Computed values

formula  symmetry  case  functional  remark  substitution energy E_sub [eV]
ScAlO3  R32  Ge substituting for Al, 1 in 8  DFT-r2SCAN  -  5.90
6R-CaSi2  R-3m  Cd substituting for Ca, 1 in 8  SCAN  doubtful: it includes the strain energy of another functional's geometry  2.27
TiNbCN  P4/mmm  Pb_Nb, 1 out of 8  PET-OMAD-S (machine-learned potential)  -  7.63
rutile-type iridium dioxide  -  Cr_Ir, 1 out of 8  BLYP  doubtful: it includes the strain energy of another functional's geometry  -3.45